## Co (P6_3/mmc, No. 194), fully relaxed (0001)[1-100] shear deformation
RPBE results
Cauchy shear stress at 9.6% shear strain: 5.34 GPa
Cauchy shear stress at 10.5% shear strain: 4.97 GPa

## decomposition of Si3H8* to SiH3SiH2SiH2* + H* on Ru/Si-terminated RuSi(110) in the CsCl structure type, preloaded with 7.2 Cl/nm², in-plane cell area 0.97 nm²
rev-vdW-DF2 results
remark: this method missed its lab check on clean surfaces' barriers; the surface itself rearranges; the layer rearranges into a higher form than its reference, and a lower one may exist; it may split as it lands; the barrier may be too high, as the path starts above the reactants' lowest state; the saddle has no imaginary mode on a rigid slab; the saddle is mainly another motion than the bond's breaking
E_a from the adsorbed reactant: 1.07 eV

## Si(100)-(2×1), with one NH2 and one H on each dimer, and every NH2 on the same side of the row, surface N atom (bonded to 2 H and Si, and to Ga of the adsorbate; donating an H bond to N; 0.1 Å below the adsorbate-free surface's top heavy atom) beside intact adsorbed GaMe3, coverage 0.85 per nm²
HSE06 ΔSCF on r²SCAN+rVV10 geometries results
remark: its lab check passed, but had no case like this
N 1s binding energy (referenced to the vacuum level of the adsorbate-free surface, calibrated to one measured line): 402.99 eV

## ordered Ga0.25Al0.75P (P-43m, No. 215), Ba-on-Al substitution (BaAl), alloy with an ordered atomic arrangement
DD-RSH-CAM results
remark: a lower state may be missing; this method missed its lab check on levels
PL band width W(300 K) for electron capture by the 0 state: 0.26 eV

## gaseous BCl3(NH3), name: amminetrichloroboron
G0W0@ωB97X-D3(BJ)//ωB97X-D3(BJ) results
BE of occupied level 7 (levels counted from the highest, degeneracies grouped): 18.5 eV
BE of occupied level 8 (levels counted from the highest, degeneracies grouped): 19.9 eV

## orthorhombic Hf0.5Zr0.5O2(100) on amorphous SiO2, Zr atom (bonded to 6 O at 2.04 to 2.28 Å; 3.8 Å from the defect's centre; 1.4 Å into the orthorhombic Hf0.5Zr0.5O2 from the interface) at an O vacancy with added H (charge +3; 1.4 Å into the amorphous SiO2 from the interface) in a stack
r²SCAN ΔSCF on HSE06 geometries results
remark: atoms' shifts narrowly missed their lab check; one small model of the interface; the alloy is an ordered stand-in; includes a wider rearrangement of the stack; atoms move off their sites; the passivant doesn't stay bonded at the defect
XPS binding-energy shift of Zr 3d from the same atom's defect-free value: 1.23 eV

## amorphous InGaO_x (In/Ga = 1/2), O atom (bonded to 1 In and 2 Ga; 3.34 Å from the defect) at an O vacancy (charge +2; the missing O was bonded to 1 In and 2 Ga; nearest metals Ga at 1.7 Å, Ga at 2.0 Å, In at 2.5 Å, Ga at 3.0 Å and Ga at 3.0 Å)
HSE06 on r²SCAN geometries results
remark: such values missed their lab check; a learned potential made the glass
¹⁷O NMR quadrupolar coupling parameter C_Q: 6.52 MHz

## InP (F-43m, No. 216), S_P at the P core of the 30° Shockley partial dislocation, Burgers vector 1/6⟨112⟩, line along ⟨110⟩, glide plane (111), core structure: glide set, with its core atoms paired along the line, one defect per 16.7 Å of line
HSE06 on r²SCAN geometries results
remark: the same calculation in r2SCAN missed its lab check in Si; includes the potential of a charged line, which depends on the cell
segregation energy to the dislocation for charge state +1, sign chosen so that positive means attraction: 0.03 eV

## 4H-SiC, Al-on-C substitution (AlC), cubic-like C lattice site (k), N↑ − N↓ = 1 at charge +2 and 2 at charge +1 (moments in μB), local-minimum but not lowest-energy structure at charge +1
r2SCAN meta-GGA results
remark: the same atoms are lower as another defect; a lower electronic state was found; the spin is unsure; the carrier changes its orbital on the way; from an extrapolated curve; such barriers missed their lab check, and real ones can be far lower
height of the crossing point above the initial-state minimum in the configuration coordinate diagram, hole capture at q = +1: 0.00 eV

## adsorbate-free Pt (111) facet, surface Pt atom (bonded to 9 Pt, and to C of the adsorbate; 0.1 Å above the adsorbate-free surface's top heavy atom; one of 5 alike) beside the adsorbed product of the step W(CO)5* → W(CO)4* + CO* (earlier: W(CO)6 dissociates at its bond to CO), at a coverage of 0.94/nm²
RPBE ΔSCF on r²SCAN+rVV10 geometries results
remark: its lab check passed, but had no case like this; the program warned about the relaxation's electronic state; the product may have lower forms
Pt 4f7/2 core-level binding energy relative to E_F (calibrated against one experimental peak): 71.16 eV
ΔBE(Pt 4f7/2) vs. the substrate peak: 0.10 eV

## alpha-quartz SiO2 (P3_221, No. 154), Tc-on-Si substitution (TcSi), M_tot = 4 μ_B at q = -1, M_tot = 3 μ_B at q = -2
HSE06 hybrid DFT results
remark: such values missed their lab check
Franck–Condon energy E_FC in final charge state -1, from the ground-state geometry of initial charge state -2: 1.07 eV
dimensionless Huang–Rhys coupling constant S for the defect relaxing in charge state -1 from its charge -2 geometry: 36
energy of the effective phonon mode at charge -1, 1D configuration coordinate for the -1/-2 transition: 22 meV
Franck–Condon energy E_FC in final charge state -2, from the ground-state geometry of initial charge state -1: 1.09 eV
dimensionless Huang–Rhys coupling constant S for the defect relaxing in charge state -2 from its charge -1 geometry: 34
energy of the effective phonon mode at charge -2, 1D configuration coordinate for the -1/-2 transition: 24 meV

## m-HfO2, Ta–H defect pair (Ta_Hf–H_i), charge +1, spin 1/2, about C1 symmetry, nucleus: O with 1 Ta at 2.09 Å and 3 Hf at 2.15 to 2.26 Å, 2.09 Å from the atom with the most spin
PBEsol on HSE06 geometries results
remark: this charge is never the stable one
isotropic ¹⁷O HFCC: 0.96 MHz
anisotropic part b of the ¹⁷O hyperfine interaction (A∥ = a_iso + 2b): -7.27 MHz
¹⁷O NQCC: -1.29 MHz
spin density integrated over the atom's Voronoi cell: 0.066 electrons